{"formula": "Ge2Ga2Te5", "sg": "P-3m1", "xc": "rVV10", "atomic volume [Å³ per atom]": 28.5}
{"formula": "Li3Al2", "sg": "R-3m", "case": "+3% biaxial strain in the (0001) plane", "xc": "GGA-PBEsol", "atomic volume [Å³ per atom]": 17.0}